Computed values

Within DFT-r2SCAN, MgSb2Se2S2 [C2/m] is found to have a calculated Eg of 1.55 eV.

Within DFT-HSE06, Ba2InNpS6 [P2_1/c] is found to have a calculated Eg of 1.03 eV.

Ga3Rh5O12 [P1] was studied in DFT-HSE06, where its calculated Eg equals 2.93 eV.

Within DFT-HSE06, CaCd(CN2)2 [R-3m] is found to have a calculated Eg of 4.15 eV.

Within DFT-HSE06, KBiTi2O6 [Pma2] is found to have a calculated Eg of 4.07 eV. Experiment gives K0.5Bi0.5TiO3 (alloy, P4mm) an optical gap of 3.01 eV (ceramic, direct, (αhν)^2 plot, UV-visible Tauc plot).

AcOF [F-43m] was studied in DFT-HSE06, where its calculated Eg equals 5.72 eV.

Within DFT-r2SCAN, CsTi2SbO6 [P2_1/m] is found to have a calculated Eg of 3.73 eV.

Ag2ZnSnS4 [I-42m] was studied in DFT-HSE06, where its calculated Eg equals 1.40 eV.

Within DFT-HSE06, wurtzite-derived Mg2SbN3 [Cmc21] is found to have a calculated Eg of 2.70 eV.

BeIn2S4 [Fd-3m] was studied in DFT-HSE06, where its calculated Eg equals 2.27 eV.

ordered In0.25Ga0.25Al0.5Sb [P-42m] was studied in DD-RSH-CAM with spin-orbit coupling, where its calculated Eg equals 0.81 eV.

BaPt [P6_3/mmc] was studied in DFT-HSE06, where its calculated Eg equals 0.00 eV.

Within DFT-r2SCAN, CdSi7P2 [I-4m2] is found to have a calculated Eg of 0.15 eV.

ScVC2 [R-3m] was studied in DFT-r2SCAN, where its calculated Eg equals 0.00 eV.

Within DFT-HSE06, BaB2C8 [Amm2] is found to have a calculated Eg of 0.27 eV.

CsGaSCl2 [Pnma] was studied in DFT-HSE06, where its calculated Eg equals 4.75 eV.

Within HSEsol, NaCaBr5 [Pnma] is found to have a calculated Eg of 2.93 eV.

Within DFT-HSE06, ErTaRu2 [Fm-3m] (remark: 4f levels left out) is found to have a calculated Eg of 0.00 eV.

Within r2SCAN0, K2HoF5 [Pnma] (remark: 4f levels left out) is found to have a calculated Eg of 10.52 eV.

Within TASK, BeAl2SiAs4 [I-42m] is found to have a calculated Eg of 2.04 eV.

Within DFT-HSE06, Pb6Lu2O9 [Cccm] is found to have a calculated Eg of 2.71 eV.

Within DFT-PBEsol, Nb3W [Fm-3m] is found to have a calculated Eg of 0.00 eV.

bcc SF6 was studied in DFT-HSE06, where its calculated Eg equals 9.08 eV.

NZP-type CaTi4(PO4)6 was studied in DFT-r2SCAN, where its calculated Eg equals 3.34 eV.